In2Te2Se in Cc by DD-r²SCANH with spin-orbit coupling => minimum direct energy gap less the fundamental gap with the dielectric-dependent hybrid DD-r²SCANH 0.00 eV
In1 Na1 Te4 Zn2 in I-4, no. 82 by DD-r²SCANH with spin-orbit coupling => minimum direct energy gap less the fundamental gap with the dielectric-dependent hybrid DD-r²SCANH 0.00 eV
N2 O1 Sr3 Zn1 in P4/mmm, no. 123 by DD-r²SCANH with spin-orbit coupling => minimum direct energy gap less the fundamental gap with the dielectric-dependent hybrid DD-r²SCANH 0.09 eV
As1 H1 O2 in Pna2₁, no. 33 by DD-r²SCANH with spin-orbit coupling => minimum direct energy gap less the fundamental gap with the dielectric-dependent hybrid DD-r²SCANH 0.06 eV
CuMg2InSe4 in Cm by DD-r²SCANH with spin-orbit coupling => minimum direct energy gap less the fundamental gap with the dielectric-dependent hybrid DD-r²SCANH 0.00 eV
skutterudite Ge₃Ir₂S₃ by DD-r²SCANH with spin-orbit coupling => minimum direct energy gap less the fundamental gap with the dielectric-dependent hybrid DD-r²SCANH 0.28 eV
Al1 Ga1 Te2 in P-6m2, no. 187 by DD-r²SCANH with spin-orbit coupling => minimum direct energy gap less the fundamental gap with the dielectric-dependent hybrid DD-r²SCANH 0.50 eV
Al1 As1 Se1 Zn1 in R3m, no. 160 by DD-r²SCANH with spin-orbit coupling => minimum direct energy gap less the fundamental gap with the dielectric-dependent hybrid DD-r²SCANH 0.00 eV